- Cd1 Pd5 Se1 in P4/mmm, structure optimized with r2SCAN: LAK + Boltzmann transport with a constant mean free path (remark: the same calculation in r2SCAN missed its lab check) 295 K Hall concentration (unsigned, from the mean Hall coefficient) 3.33 ×10²² cm⁻³, Hall mobility per nanometre of carrier mean free path (T = 295 K) 0.796 cm²/(V s)
- clean Al(111), surface Al atom (bonded to 9 Al, and to W of the adsorbate; level with the adsorbate-free surface's top heavy atom; Al-Al 2.78 to 2.86 Å, Al-adsorbate W 3.11 Å) beside reacted WF6 (split into F5W (on Al) and F (on Al)), coverage = 0.91/nm2: r2SCAN ΔSCF on r2SCAN+rVV10 geometries (remark: its lab check passed, but had no case like this; other products may be lower) Al 2p3/2 core-level binding energy (CLBE, Fermi-level reference, aligned to one measured peak) 72.50 eV, aluminum 2p3/2 core-electron binding energy shift (ΔCEBE) from the same level in the substrate -0.15 eV, Al 2p3/2 initial-state shift vs. the substrate line -0.08 eV, Al 2p3/2 core-level shift from the substrate line (final-state part only) -0.07 eV
- amorphous In-Zn oxide (In:Zn = 1:2), O atom (bonded to 2 In and 1 Zn; to 2 In and 2 Zn without the defect; 1.55 Å from the defect) at interstitial H (charge -1; as a hydroxyl; nearest metals Zn at 2.3 Å, Zn at 2.4 Å, Zn at 2.5 Å, In at 2.8 Å and Zn at 3.0 Å): HSE06 on r2SCAN geometries (remark: such values missed their lab check; a learned potential made the glass; metals trap two of the electrons, and in HSE06 such forms are almost never as stable as charge +1) nuclear quadrupole coupling constant C_Q of ¹⁷O -4.04 MHz
- wurtzite AlN alloyed with Ga at 8.33% of the cation sites, σ = 0, single SQS configuration, Al₄₄Ga₄N₄₈: r2SCAN+rVV10 average QTAIM atomic charge of Al 2.50 e, average QTAIM atomic charge of Ga 1.66 e, average QTAIM atomic charge of N -2.43 e
- Hg1 Sn1 Sr1 in P6₃mc, structure optimized with r2SCAN: r2SCAN+SOC + Boltzmann transport with a constant relaxation time (remark: the same calculation in r2SCAN missed its lab check on Hall coefficients for a constant mean free path; its Fermi surface is small, so slight doping could change this greatly) weak-field ordinary Hall coefficient at 295 K with the magnetic field along the a axis -14.3 ×10⁻¹⁰ m³/C, 295 K low-field ordinary Hall coefficient (B along c, electrons negative, holes positive) -245 ×10⁻¹⁰ m³/C, 295 K ordinary Hall coeff. (low field, avg. over directions, − for electrons, + for holes) -91.3 ×10⁻¹⁰ m³/C
- 2-atom W cluster on hydroxylated α-Al₂O₃(0001), with 15.3 bridging OH per nm², lowest-energy isomer identified, without surface reaction: HSE06+D3(BJ)//r2SCAN+rVV10 (remark: the same calculation in r2SCAN+rVV10 missed its lab check; may include a change of the surface itself; rests on an intact structure that is metastable against reacting with the surface) energy per atom to break the cluster up completely into isolated adatoms on the surface 1.63 eV, single-atom removal energy, referenced to an isolated adatom on the surface 3.25 eV, mean adsorption energy per atom relative to free atoms (positive = exothermic) 2.72 eV
- substitutional Mg on the Al site at the 180° domain wall lying in the (101̄0) plane of wurtzite AlN, zigzag-type IDB*, defect charge state -1, defect coverage of one per 93 Å² of wall, planar wall displacement: r2SCAN+rVV10 (remark: not checked against measurements) barrier to domain-wall motion in the defect-free reference, same wall area 3.109 eV
- gas-phase dissociative ionization e⁻ + n-C3F7I → C2F5⁺ + CF2I + 2 e⁻, parent molecule: heptafluoro-1-iodopropane: PBE0-D3(BJ)//ωB97X-D3(BJ) thermochemical threshold at 0 K 12.71 eV